{"formula": "interfacial Ge in the Ru(0001)/Ti-TiN(111) coincidence interface (Ti-terminated TiN)", "case": "substitution at the most open Ru site, coverage one solute per 1.01 nm², 16 and 13 surface cells matched, relative rotation 13.9°, TiN strained 0.3% and 0.3%", "xc": "r2SCAN", "remark": "not checked against measurements; an idealized interface, with no sites tried inside the TiN", "segregation energy relative to a substitutional site in bulk Ru (negative = favorable segregation) [eV]": -0.58}
{"formula": "In at the (11-21)[1-100] symmetric tilt grain boundary of hcp Ru", "case": "solute on the Ru site 1.9 Å away from the interface plane, boundary area of 0.84 nm² per solute atom", "xc": "r2SCAN", "remark": "this method missed its lab check", "segregation energy relative to a substitutional site in bulk Ru (negative = favorable segregation) [eV]": -0.36}
{"formula": "Zn segregated to the coincidence interface between Ru(0001) and N-terminated TaN(0001) in the WC structure", "case": "solute on the most compressed Ru site, one per 1.01 nm², 16:13 cell match, 13.9° rotation, TaN strain 2.2% and 2.2%", "xc": "r2SCAN", "remark": "not checked against measurements; an idealized interface, with no sites tried inside the TaN", "segregation energy relative to a substitutional site in bulk Ru (negative = favorable segregation) [eV]": -0.80}
{"formula": "Ru(0001)/Ti(0001) coincidence interface with a solute Ag atom", "case": "substitution at the most open Ru site, coverage one solute per 1.01 nm², 16:13 surface-cell coincidence, twist 13.9°, Ti strained 2.2%/2.2%", "xc": "r2SCAN", "remark": "not checked against measurements; an idealized interface, with no sites tried inside the Ti; a lower structure may exist", "segregation energy relative to a substitutional site in bulk Ru (negative = favorable segregation) [eV]": -0.68}
{"formula": "silicon at the coincidence interface joining Ru(0001) to a graphene bilayer", "case": "solute density one per 0.82 nm², 13:16 coincidence cell, 13.9° rotation, graphene strained by -1% and -1%", "xc": "r2SCAN+rVV10", "remark": "not checked against measurements; an idealized interface, with no sites tried inside the graphene", "ΔE_seg for the most stable segregation site, bulk Ru substitutional reference (negative = attractive) [eV]": -1.12}
{"formula": "interfacial Ga at coincident Ru(0001)/low-quartz SiO2(0001) (O-terminated)", "case": "substitution at the most open Ru site, coverage one solute per 0.82 nm², 13 and 4 surface cells matched, relative rotation 13.9°, SiO2 strained -0.9% and -0.9%", "xc": "r2SCAN", "remark": "not checked against measurements; an idealized interface, with no sites tried inside the SiO2", "segregation energy relative to a substitutional site in bulk Ru (negative = favorable segregation) [eV]": -1.02}
{"formula": "Nb at the coincidence interface of Ru(0001) with β-Si3N4(0001)", "case": "substituting on the most open Ru site, one solute atom per 1.58 nm², matched at 25:3 surface cells, rotated by 30°, Si3N4 strained by 2.6% and 2.6%", "xc": "r2SCAN", "remark": "not checked against measurements; an idealized interface, with no sites tried inside the Si3N4", "segregation energy relative to a substitutional site in bulk Ru (negative = favorable segregation) [eV]": -0.81}